## pristine GaN(10-10) surface with +3.0% strain applied in the surface plane, neutral Si atom on Ga's site, periodic surface cell, 1.40 nm²
r2SCAN+rVV10 results
Bader charge of the Si atom (in the top atomic layer): 2.31 e
Bader charge of the Si atom (in the second atomic layer): 3.13 e
Bader charge of the Si atom (in the third atomic layer): 3.11 e
Bader charge of the Si atom (in the fourth atomic layer): 3.11 e
Bader charge of the Si atom (in the sixth atomic layer): 3.11 e

## ordered In0.75Al0.25As [#215], Si dopant on an Al site, atomically ordered alloy
r2SCAN+rVV10 results
silicon Bader net charge at a total defect charge of +1: 1.16 e

## alpha-Ga2O3 [R-3c], interstitial Si
r²SCAN results
silicon Bader net charge at a total defect charge of +4: 3.32 e
silicon Bader net charge at a total defect charge of +2: 2.33 e

## monoclinic As2Te3, Si dopant on an As site, Wyckoff position 4i, 6-fold coordinated by Te, average bond length 2.87 Å
r2SCAN+rVV10 results
silicon Bader net charge at a total defect charge of +1: 0.74 e
silicon Bader net charge at a total defect charge of 0: 0.63 e
silicon Bader net charge at a total defect charge of -1: 0.54 e